- ordered PtTe<sub>0.375</sub>Se<sub>0.625</sub> [Cm, monoclinic]: SG4 (remark: doubtful: it includes the strain energy of another functional's geometry) mixing energy relative to PtTe and PtSe in the R-3m structure -1.362 meV/atom